Calculated properties

compound; method; IAO atomic charge at the Pt center [e]; atoms-in-molecules (AIM) charge of the central Pt atom [e]
gaseous Pt(PF3)2; PBE0-D3(BJ); -0.32; -0.29